formula, symmetry, case, functional, remark, net spin magnetisation per cell [Bohr magnetons], maximum local spin moment [Bohr magnetons]
vacancy-ordered double perovskite ZrCs₂Cl₆, -, "neutral cesium vacancy defect, 36-atom cell", DD-PBE0, -, 1, 0.038
CsHf2Br9, P2/c, "Te substituting for Br (site 2 of 5), 1 in 36", vdW-DF-cx, -, 1, 0.831
melilite-type V₂CoK₂O₇, -, "nitrogen atom occupying an oxygen lattice site (next to 2 V), 1 in 14", PBEsol, -, 7, 2.531
trigonal Zn₂TlRbSb₂, P3̄m1, "neutral zinc vacancy defect, 24-atom cell", r2SCAN, "doubtful: the moment doesn't fit the electron count, so bands are partly filled on this k-mesh", 1.379, 0.135
rhombohedral NiLaO₃, -, "phosphorus atom occupying a nickel lattice site, 1 in 8", HSE03, -, 9, 1.510
monoclinic ordered Ge₀.₇₅Si₀.₂₅, P2₁/m, "neutral germanium vacancy defect (site 1 of 3), under +2% of biaxial strain in the (001) plane ({10-10} on the underlying hexagonal axes), 32-atom cell", PBEsol, "doubtful: the moment doesn't fit the electron count, so bands are partly filled on this k-mesh", 0.537, 0.103
hexagonal AgSrP, P6₃/mmc, "germanium atom occupying a phosphorus lattice site, 1 in 8", PBEsol, doubtful, 0.425, 0.056
minium (Pb₃O₄), -, "bismuth atom occupying a lead lattice site (6-fold site), 1 in 12", TASK, -, 0.999, 0.167